Calculated properties

[r2SCAN] DyPdPb in P-62m: vibrational free energy F_vib at T = 50 K = 16 meV per atom, vibrational free energy F_vib at T = 100 K = 8 meV per atom, vibrational free energy F_vib at T = 200 K = -23 meV per atom, vibrational free energy F_vib at T = 298 K = -65 meV per atom, vibrational free energy F_vib at T = 600 K = -241 meV per atom, vibrational free energy F_vib at T = 1000 K = -534 meV per atom